Simulation summary

CHCHCC* → CHCCC* + H* on the Al-terminated Al3Ta(110) surface; optB88-vdW//rev-vdW-DF2 (remark: the same calculation in rev-vdW-DF2 missed its lab check; the surface itself rearranges); activation energy from the adsorbed reactant: 1.97 eV
F_O defect in a-In-Ga-Zn-O with a cation ratio of In:Ga:Zn = 1:2:1, at an O site with original bond lengths of 1.84 and 1.87 Å (Ga–O) and 2.33 Å (Zn–O), EF at the CBM, relative to ½F2 and ½O2; r2SCAN meta-GGA (remark: a learned potential made the glass; not checked against measurements; one site in one model; in a larger cell the conduction band may take its electrons; includes a lasting rearrangement of the glass); charged-state formation energy (q = -1): 0.46 eV
gaseous MoBr(CO), name: bromo(carbonyl)molybdenum; ωB97M-V without VV10//ωB97X-D3(BJ) (remark: not checked against measurements); orientationally averaged static electronic polarizability: 13.1 Å³
inward diffusion of C at the Al/Co-terminated CoAl(110) surface, 1.5 C atoms/nm², from its most stable site up to 2.15 Å deep to that 2.15 to 4.3 Å deep; r2SCAN+rVV10 + harmonic transition-state theory on rescaled rev-vdW-DF2 geometries and vibrations (remark: not checked against measurements; the slab may have a lower magnetic state); base-10 logarithm of the rate constant in s⁻¹ at 200 °C: -14.8; base-10 logarithm of the rate constant in s⁻¹ at 300 °C: -9.9; base-10 logarithm of the rate constant in s⁻¹ at 400 °C: -6.5
amorphous InGaZnO4, O atom (neighbours Ga at 1.89 Å (which has 4 O), Zn at 2.11 Å (5 O), In at 2.15 Å (5 O), In at 2.54 Å (6 O); 2.41 Å from the defect) at interstitial H (charge -1; as H on metal; nearest metals Zn at 1.8 Å, Ga at 1.8 Å, In at 2.1 Å, In at 2.7 Å and Zn at 3.1 Å); LAK ΔSCF on r2SCAN geometries (remark: not checked against measurements; a learned potential made the glass; usually not the lowest form at this charge; without the cell's charged background, about 0.2 eV higher per unit of positive charge); O 1s BE shift vs. mean O BE of the defect-free film: -0.77 eV
interstitial hydrogen near the SiO2-on-Si0.75Ge0.25(001) interface, Si0.75Ge0.25 strained to Si, 5.6 Å from interface 1 in a-SiO2, bonded to 1 O for q = +1 and to 1 Si for q = -1; HSE06 hybrid DFT (remark: one site in one model; one charge is only metastable; this method missed its lab check; includes rebonding); configuration coordinate displacement ΔQ for the +1/0 transition: 4.8 amu^½ Å
O1 Zn1, Mo substitutional on Zn (MoZn), q = +4, defect density 1×10²⁰ cm⁻³, without phonon-carrier scattering, orientational average; HSE06 (partly with r2SCAN force constants) + T-matrix and Boltzmann transport (remark: the same calculation in r2SCAN missed its lab check on dopants that give free carriers; the defect's scattering is probably a little low; the change in the bonds probably reaches beyond the atoms calculated; rough, as an atom is too loosely held to be harmonic); lattice thermal conductivity κL at 300 K for a boundary mean free path of 20 nm: 6.79 W/mK; lattice thermal conductivity κL at 300 K for a boundary mean free path of 100 nm: 9.74 W/mK; lattice thermal conductivity κL at 300 K for a boundary mean free path of 1000 nm: 13.2 W/mK
single missing O atom in a stack of amorphous Al2O3 between two Ru(0001) electrodes, N = 10.5×10¹³ cm⁻², a-Al2O3 site coordinated to 3 Al, 3.5 Å from the electrode's outermost plane at interface 1; r2SCAN meta-GGA (remark: one site in one model); Bader electron transfer from the defect to the electrode: 1.15; shortest cross-vacancy Al-Al distance: 3.09 Å
beta-Si3N4 in P63/m, #176, Ag substitutional on Si (AgSi), spin-polarized, total moment 3 μB at charge state 0 and 2 μB at charge state -1; DD-r2SCAN (remark: such values missed their lab check); emission linewidth at 0 K for electron capture by the 0 charge state: 0.59 eV; free-to-bound emission linewidth at 0 K (hole capture in charge state -1): 0.50 eV
decomposition of surface-bound NHNH to surface-bound NHN and hydrogen adatom on Rh(211); harmonic transition-state theory on optB88-vdW//rev-vdW-DF2 (remark: the same calculation in rev-vdW-DF2 missed its lab check on barriers); log10(kf/s⁻¹) at 200 °C: 4.2; log10(kf/s⁻¹) at 300 °C: 5.9; log10(kf/s⁻¹) at 400 °C: 7.1; log₁₀(k_−1/s⁻¹), reverse step, per site with θ = 1 for each reacting adsorbate, T = 300 °C: 1.9; log10 of the reactive sticking probability at 300 °C: 0.0
Mo(110)-(2×1) with 0.5 ML of O in threefold hollow sites, C atom (bonded to H, 2 C and Ru; one of 6 alike) of intact adsorbed (benzene)(1,3-cyclohexadiene)ruthenium, θ = 0.89 nm⁻²; r2SCAN ΔSCF on r2SCAN+rVV10 geometries (remark: its lab check passed, but had no case like this; partly dissociated, with a bond stretched by over 18%; at best metastable, as a reacted form is lower); C 1s core-level binding energy relative to EF (calibrated against one experimental peak): 284.26 eV
bare Ru(0001), C atom (bonded to 2 O and C, and to Ru of the surface) of intact adsorbed CF3COOH, coverage 0.99 per nm²; r2SCAN+rVV10; min. C-O bond distance: 1.35 Å; length of the longest carbon–oxygen bond: 1.49 Å; bond length d(C-C): 1.53 Å; r(C_ads–Ru_surf): 2.12 Å; vertical position with respect to the top non-H surface atom prior to adsorption: 1.9 Å
NHN_ad → NH_ad + N_ad on TiN(100) (mixed N and Ti termination); optB88-vdW//rev-vdW-DF2 (remark: the same calculation in rev-vdW-DF2 missed its lab check; a much lower path may exist); activation energy from the adsorbed reactant: 1.90 eV
slab model of the orthorhombic Pca21 Hf0.5Zr0.5O2 (001) surface (free-standing, 6 cation layers), [001] polar axis, layer-by-layer Hf/Zr ordering, H2O adsorption on both faces (3 per face per 26 Å²), faces assigned by as-cut polarity; r2SCAN on r2SCAN+rVV10 geometries (remark: not checked against measurements; the film left that phase as it relaxed, and what it became depends on the search); surface excess energy per unit area relative to the parent crystal and gaseous H2O at 0 K, averaged over both sides: -0.364 J m-2; total energy referenced to the bulk monoclinic (P21/c) crystal and isolated H2O molecules at T = 0 K: -44.7 meV per cation
Ga1 N1, vacancy-Si pair (VN–SiGa), spin-polarized, total moment 0 μB at charge state +2 and 1 μB at charge state +1; r2SCAN meta-GGA (remark: the pair isn't bound at some charges; such values missed their lab check); free-to-bound emission linewidth at 0 K (hole capture in charge state +1): 0.37 eV
bare Cu(111), reaction AlMe2(OiPr) → AlMe2* + OiPr* (AlMe2(OiPr) = isopropoxodimethylaluminium), 0.88 nm² cell; r2SCAN+rVV10; Al–O separation at the saddle point for the bond that breaks: 2.74 Å; lower bound on the imaginary frequency of the transition state: 92 cm⁻¹